O at the Σ11 (332) symmetric tilt grain boundary about [1-10] in bcc Mo, energetically preferred interstitial position, 0.93 nm² of boundary area per solute atom | r2SCAN meta-GGA (remark: this method missed its lab check) | segregation energy from an interstitial site in bulk Mo (negative if bound): -2.60 eV
boron at the coincidence-lattice interface between the (001) faces of Mo and TiN, most stable interstitial site, 0.79 nm² per solute atom, 8:9 coincidence of surface unit cells, 45° in-plane rotation, strain in TiN of -0.7% and -0.7% | r2SCAN meta-GGA (remark: not checked against measurements; an idealized interface, with no sites tried inside the TiN) | segregation energy from an interstitial site in bulk Mo (negative if bound): -2.80 eV